Ce2CuMnS5 in Cmc21; r²SCAN; electronic density of states at the Fermi level N(E_F) 0.91 per eV per atom
YAuZnIn in #216; r²SCAN; electronic density of states at the Fermi level N(E_F) 0.27 per eV per atom
Sc3Cu2Al7 in #166; r²SCAN; electronic density of states at the Fermi level N(E_F) 0.43 per eV per atom
Th3P4-type U3Sb4; r²SCAN+rVV10; electronic density of states at the Fermi level N(E_F) 0.65 per eV per atom